Si(100)-(2×1):H surface (initially one H per dimer atom) with HCl added at a coverage of 3.4 nm⁻², recoil ejection of SiCl3 from the surface, 4.373 eV center-of-mass recoil of SiCl₃ along the outward normal, with its Si atom 1.19 Å below the highest atom and 1 Si-Si bond to the substrate, cell area 1.18 nm², T = 0 K, one trajectory
functional: r2SCAN molecular dynamics
atomic-sphere magnetic moment of the SiCl₃ group at t = 20.59 fs: 0.00 μB
atomic-sphere magnetic moment of the SiCl₃ group at t = 44.79 fs: 0.00 μB
atomic-sphere magnetic moment of the SiCl₃ group at t = 73.39 fs: 0.00 μB
atomic-sphere magnetic moment of the SiCl₃ group at t = 112.99 fs: 0.00 μB
atomic-sphere magnetic moment of the SiCl₃ group at t = 189.99 fs: 0.51 μB